Simulation summary

With r2SCAN+D3(BJ)-ATM, we obtain for MgAcGeBr in R-3m, #166 (external pressure of 1 GPa) a calculated smallest direct gap of 1.297 eV.
Calculations on periclase (MgO) (biaxial ε_∥ = +2.4%, (110) plane) with DD-r2SCANH yield a calculated smallest direct gap of 7.906 eV. Experimentally, unstrained MgO (rock salt, Fm-3m) has a band gap of 7.7 eV.